DFT results

HSE06 (partly with r²SCAN force constants) + T-matrix and Boltzmann transport gives nitrogen vacancies in w-aluminium nitride (charge +1, defect conc. 1E20 cm-3, w/o free-carrier scattering) (remark: the same calculation in r2SCAN missed its lab check on dopants that give free carriers; the defect's scattering is probably a little low; a lower structure may have been missed; this charge state may not be the stable one) a ⟨τ_ph-def⁻¹⟩ at 2 THz of 0.36 ns⁻¹, a ⟨τ_ph-def⁻¹⟩ at 3 THz of 2.1 ns⁻¹, a ⟨τ_ph-def⁻¹⟩ at 4 THz of 11 ns⁻¹, a ⟨τ_ph-def⁻¹⟩ at 6 THz of 120 ns⁻¹, a ⟨τ_ph-def⁻¹⟩ at 8 THz of 94 ns⁻¹ and a ⟨τ_ph-def⁻¹⟩ at 12 THz of 98 ns⁻¹. r²SCAN+rVV10//rev-vdW-DF2 gives *CHCHCHCHCH → *CHCHCHCCH + *H over Cu(111) (remark: not checked against measurements) a surface reaction energy ΔE, each adsorbate in its own cell of 0.43 eV. ωB97M-V//ωB97X-D3(BJ) predicts that the NiCl⁺ + O + 2e⁻ channel in electron ionization of gaseous NiOCl (remark: not checked against measurements; unsure, as CCSD(T) disagrees) has a thermochemical threshold at 0 K of 12.45 eV. ωB97X-D3(BJ) gives gaseous SnMe2(NH2)2 (name: diamidodimethyltin) a zero-point vibrational energy of 3.334 eV. r²SCAN+rVV10 predicts that Si-doped antipolar orthorhombic Pbca ZrO₂ with 12.5% of the cation sites occupied by Si (zero pressure, one Zr₂₈Si₄O₆₄ SQS) (remark: not checked against measurements) has a smallest of the three pseudocubic lattice parameters of 5.018 angstrom, an intermediate pseudocubic lattice constant of 5.089 angstrom and a longest pseudocubic lattice constant of 5.168 angstrom. rev-vdW-DF2 gives H loss from CH₂CHC* to give CHCHC* and H* on the Si-terminated (210) facet of TiSi (axis convention b < c < a) (remark: not checked against measurements) a surface reaction energy ΔE, each adsorbate in its own cell of 0.09 eV. RPA+rSE@PBEsol//r²SCAN+rVV10 predicts that the AlCl₃ adsorption complex on OH-covered amorphous InGaZnO₄, with 6.9 OH groups/nm² (coverage 0.86 × 10¹⁴ cm⁻², molecular state) (remark: not checked against measurements; one small patch, and a learned potential made the glass; counts from the monomer, though the vapour can be largely dimers; the surface is metastable, as it has a lower form; a bond of the surface opens) has an adsorption energy, negative when adsorption is favourable of -2.85 eV. r²SCAN+rVV10//rev-vdW-DF2 gives SiH3SiH2 adsorbed on Rh(111) precovered with 6.0 Cl per nm² (1.01 nm² cell) (remark: the same calculation in rev-vdW-DF2 missed its lab check on clean surfaces; a bond is so stretched that an adsorbate may be little more than its pieces; an adsorbed state may be short-lived; the slab's lower magnetic state isn't used) a formation energy ΔE_f with respect to gaseous SiH₄ and H₂ of -3.33 eV. transition-state theory on rev-vdW-DF2//r²SCAN+rVV10 gives the reaction SiH2(g) + Cl* → SiH2Cl* (insertion in a surface bond) at a surface Si atom that is rebonded to a step on Cl-covered Si(001)-2×1 with rebonded SB steps (surface supercell of 4.73 nm²) (remark: not checked against measurements; a higher saddle may lie on the way; a structure isn't fully relaxed) a decadic logarithm of the rate per available site in 1/s, from the gas phase over the barrier, at 1 Torr and 600 °C of 4.7, a decadic logarithm of the rate per available site in 1/s, from the gas phase over the barrier, at 1 Torr and 800 °C of 4.3 and a decadic logarithm of the rate per available site in 1/s, from the gas phase over the barrier, at 1 Torr and 1000 °C of 4.0. transition-state theory on optB88-vdW//r²SCAN+rVV10 gives H2 adsorbed on a full inhibitor layer of (dimethylamino)trimethylsilane (bound by SiMe3(NMe2) + H* → SiC3H9* + C2H7N; 2.7 per nm²) on a-WO₃ surface (4.1 OH nm⁻²) representing the native oxide of tungsten (supercell area of 1.46 nm²) (remark: r2SCAN+rVV10 missed its lab check on layers' densities and losses; one patch of a glass that a learned potential made) a log10(k_des/s⁻¹) for molecular desorption at 150 °C of 12.6, a log10(k_des/s⁻¹) for molecular desorption at 250 °C of 12.7, a log10(k_des/s⁻¹) for molecular desorption at 350 °C of 12.7 and a log10(k_des/s⁻¹) for molecular desorption at 450 °C of 12.7. r²SCAN+rVV10 on r²SCAN geometries gives Ru interstitial in hydrogenated amorphous silicon (a-Si:H, 10 at.% H) (cell average, taking the minimum-energy configuration from each cell) (remark: not checked against measurements; a learned potential made the glass; an electronic state is unsure; charge or spin leaves the guest in some cells) a (0/+) CTL above the VBM of 0.05 eV. transition-state theory on r²SCAN+rVV10 gives the reaction ZrCp(NMe2)3 → C11H22N3Zr* + H* (by C-H scission; ZrCp(NMe2)3 = (cyclopentadienyl)tris(dimethylamido)zirconium) on bare W(110) (1.13 nm² cell, gas at 10 Pa) (remark: this method missed its lab check on sticking probabilities; crowded by its periodic images; the adsorbed molecule has a nearly broken bond) an Arrhenius activation energy of the reaction from the adsorbed state at 250 °C of 0.78 eV, a log10 of the pre-exponential factor for the reaction from the adsorbed state in s⁻¹ at 250 °C of 10.9 and a log10 of the surface reaction rate constant relative to the adsorbed state, k in s⁻¹, T = 250 °C of 3.3. DFT (r2SCAN) predicts that an N atom (bonded to 6 Ti at 2.08 to 2.32 Å; 2.1 Å into the electrode from the electrode's outer plane) in a stack of amorphous HfO2 between TiN(001) electrodes with 5.2 more O per nm² (remark: one small model of the interface; the stack has a lower, rebuilt form) has a Bader atomic charge Q_B(N) in the electronic ground state of -1.79 e. DFT (PBEsol) gives the bcc Mo(110) / C2/m Al8Mo3(010) junction (stack given from the bottom upwards, 26:2 matched surface cells, coherency strain up to 1.5%, azimuthal misorientation 16° between successive crystals' close-packed rows) (remark: the same calculation in r2SCAN missed its lab check; an idealized interface) a W_ad of the Mo/Al₈Mo₃ interface with Mo below of 4.00 J m⁻². rev-vdW-DF2 gives atomic Al adsorbed on Al-terminated RuAl(100) a Bader charge on the adsorbate (net) of -0.22 e, a Δφ on adsorption at 1.07 nm² per adsorbate of 0.55 eV and a highest harmonic vibrational frequency of the adsorbate of 196 cm^-1. r²SCAN+rVV10 gives the reaction Si-N + HF → Si-F + H-N of one molecule with one Si-N bond in amorphous phase of Si₃N₄ (single 1.78 Å bond screened for a low-energy TS, first shell of attacked Si: 4 N, of leaving N: 3 Si at 116° and 125° to the bond, molecule at the site but not yet reacted) (remark: a learned potential made the glass) an interatomic distance from the attacked Si center to the leaving-group N of 1.78 angstrom, a Si···F separation of the attacked centre and the guest molecule's F of 2.90 angstrom, a distance between the F of the molecule and the transferred H of 1.04 angstrom and an internuclear distance r from the migrating H to the leaving-group N of 3.28 angstrom. r²SCAN+rVV10 gives the reaction O-SiMe3* + O3 → O-SiMe2(OOOMe)* (oxidant's insertion; following O-H* + SiMe3(NMe2) → O-SiMe3* + HNMe2; the grafted Si is bonded to one O of the surface) on hydroxylated α-cristobalite SiO₂(101) with 4.9 single silanols per nm² (surface supercell of 1.63 nm²) a transition-state Bader charge of the reacting Si atom of 3.00 e and a transition-state Bader charge of the reacting C atom of -0.37 e. r²SCAN+rVV10 gives a lone silver (Ag) atom on free-standing pristine graphene, lattice stretched 4% in both in-plane directions (at its adsorption site) (remark: this method missed its lab check) a vertical distance from the sheet midplane of 2.59 angstrom. r²SCAN ΔSCF on HSE06 geometries gives a Zr atom (bonded to 7 O at 1.97 to 2.54 Å; 2.2 Å from the defect's centre; 1.3 Å into the orthorhombic Hf0.5Zr0.5O2 from the interface) at an O vacancy (charge +2; 0.4 Å into the orthorhombic Hf0.5Zr0.5O2 from the interface) in a stack of amorphous SiO₂ with an orthorhombic Hf₀.₅Zr₀.₅O₂(100) overlayer (remark: atoms' shifts narrowly missed their lab check; one small model of the interface; the alloy is an ordered stand-in; atoms move off their sites) a XPS binding-energy shift of Zr 3d from the same atom's defect-free value of 0.68 eV. r²SCAN+rVV10 gives the ligand transfer F* + Al(CH3)3 → CH3* + AlF(CH3)2, which hands CH3 to a top Zr atom (originally bonded to 6 F) on β-ZrF4(100) (1.54 nm² cell) (remark: this method missed its lab check on barriers; a higher saddle may lie on the way; a lower path may exist) an activation energy E_a, referenced to the adsorbed state of 0.18 eV, a relative energy of the transition state, with the separated reactants as zero of -1.22 eV, an activation energy of the reverse reaction, measured from the adsorbed products of 0.49 eV and an overall energy barrier, desorption included (largest energy rise from any state to any later state) of 1.96 eV. LAK on r²SCAN geometries gives an O atom (bonded to 3 In and 1 Ga at 2.13 to 2.38 Å) in amorphous oxide with a metal composition of In:Ga:Zn = 3:1:2 (melt-quench model no. 2, without defects) (remark: such values missed their lab check; a learned potential made the glass) a C_Q(¹⁷O) of 3.24 MHz. scalar-relativistic r²SCAN predicts that the C + S system (two neutral atoms in free space) (lowest unrestricted SCF solution located) (remark: the basis may hold a barely bound electron too tightly) has a total spin squared ⟨S²⟩ at an interatomic distance of 0.15 Å of 2.00. PBE0-D3(BJ) gives the gas-phase reaction CoCp(CO)(N2) → CoCp(N2) + CO (remark: this method missed its lab check; a ground state's spin is unsure) a reaction enthalpy for bond cleavage at 298 K of 117.0 kJ mol⁻¹ and an entropy of reaction at 298 K and 1 bar of 170 J/(mol K). detailed balance with unit sticking on optB88-vdW//rev-vdW-DF2 gives CH₃I(ads) on Mo(321) (remark: the same calculation in rev-vdW-DF2 missed its lab check on binding energies) a log10 of the desorption rate constant in s⁻¹ at 200 °C of 1.7, a log10 of the desorption rate constant in s⁻¹ at 300 °C of 4.0 and a log10 of the desorption rate constant in s⁻¹ at 400 °C of 5.6. ωB97M-V//ωB97X-D3(BJ) gives the gas-phase dissociative ionization e⁻ + SiMe2Br2 → SiMeBr2 + CH3⁺ + 2 e⁻ (remark: not checked against measurements) a thermochemical threshold at 0 K of 13.71 eV. scalar-relativistic r²SCAN predicts that an isolated pair of neutral Hf and Re atoms (lowest electronic state found, spin-unrestricted) has a N↑ − N↓ at 0.6 Å separation of 1, a N↑ − N↓ at 0.7 Å separation of 1, a N↑ − N↓ at 0.8 Å separation of 1, a N↑ − N↓ at 0.9 Å separation of 1, a N↑ − N↓ at 1 Å separation of 1 and a N↑ − N↓ at 1.1 Å separation of 1. PBEsol + Boltzmann transport with a constant mean free path gives SrNi₄Sn₂ [I4/mcm] (r2SCAN lattice parameters and atomic positions) (remark: the same calculation in r2SCAN missed its lab check) an ordinary Hall coefficient for B ∥ a and ω_cτ ≪ 1 at 295 K (R_H < 0 for electrons) of -0.296 ×10⁻¹⁰ m³/C, a low-field ordinary Hall coefficient R_H at 295 K for B ∥ c of -2.10 ×10⁻¹⁰ m³/C and an orientationally averaged weak-field ordinary Hall coefficient at 295 K of -0.897 ×10⁻¹⁰ m³/C. PBEsol ΔSCF on r²SCAN+rVV10 geometries gives an F atom (bonded to Mo, and to Al of the surface) of intact adsorbed MoF6 on a-Al₂O₃ with F coverage of 7.2 nm⁻² (adsorbed at a surface density of 0.90 × 10¹⁴ per cm²) (remark: not checked against measurements; one small patch, and a learned potential made the glass; the surface is metastable, as it has a lower form; at best metastable, as a reacted form is lower; less sure, as electrons probably drifted into a level that the hole pulls down) a F 1s CLS vs. Mo-bonded F in gas-phase MoF₆ of 0.56 eV. r²SCAN-D4//PBE0-D3(BJ) predicts that the gas-phase reaction BEt3 + H2S → BEt2(SH) + C2H6 (remark: not checked against measurements) has a molar enthalpy of reaction, Δ_rH_m, at 298 K of -88.1 kJ mol⁻¹. DFT (r2SCAN) gives diffusion of the Al vacancy along the (101)[010] symmetric tilt grain boundary in θ-CuAl2 (remark: not checked against measurements; a lower structure of the clean boundary exists) a defect segregation energy with respect to bulk CuAl₂ (negative = bound) of -0.50 eV. ωB97M-V//ωB97X-D3(BJ) predicts that the reaction SnH₃Cl⁺(g) → SnH₃⁺(g) + Cl(g) (remark: not checked against measurements) has a dissociation energy at 0 K of 0.86 eV. PBE0-D3(BJ)//ωB97X-D3(BJ) predicts that the gas-phase dissociative ionization e⁻ + SiCl3(acac) → SiCl3 + acac⁺ (rearranged) + 2 e⁻ (acac: acetylacetonato) (remark: not checked against measurements) has a thermochemical threshold at 0 K of 12.35 eV.